ordered NiS0.5Se0.5 (space group P-6m2), at a pressure of 1.5 GPa / PBEsol / V/N: 13.6 Å³ per atom